Simulation summary

| compound | theory | enthalpy of reaction at 298 K [kJ/mol] |
|---|---|---|
| gas-phase reaction AlH(CH3)2 + CH3C(O)OH → AlH(CH3C(O)O)(CH3) + CH4 | r²SCAN-D4//ωB97X-D3(BJ) | -225.7 |